First-principles data

Ga4InSb5 [Imm2, no. 44]
functional: r²SCAN
remark: doubtful
refractive index at 589 nm: 4.105
extinction coefficient at 589 nm: 1.634

MoGe2 [P6_222, no. 180]
functional: GGA-PBEsol
remark: doubtful: two programs disagree under PBEsol
refractive index at 589 nm: 4.969